Calculated properties

Crystal; Space group; System; Method; Remark; Result; lab value
tetragonal PbGe3; P-4m2; -; PET-OMat-S (machine-learned potential); without LO-TO splitting; highest-frequency Γ mode without LO–TO splitting 231 cm⁻¹; -
cubic Mg2PtPd; Fm-3m; -1% [111] uniaxial strain; DFT (LDA); -; calculated bandgap energy 0.00 eV; -
rhombohedral PbZnS2; R-3m; 2 GPa; DFT-PBE; -; "lattice parameter a 3.853 angstrom; cell length c 19.41 angstrom; crystallographic density D_x 6.723 g cm⁻³; average distance from each atom to its closest neighbor 2.675 angstrom; minimum first-shell coordination distance d_min of Zn 2.590 angstrom; longest Zn–neighbour distance in the first coordination sphere 2.590 angstrom"; -
cubic Cu2Se; Pn-3m; -; revPBE; doubtful; "speed of sound (longitudinal, polycrystalline) 3.142 km/s; S-wave velocity of the polycrystalline material 0.737 km/s; Debye temperature from elastic constants 86.34 K"; Cu2Se (α, Fm-3m): Debye temperature = 235 K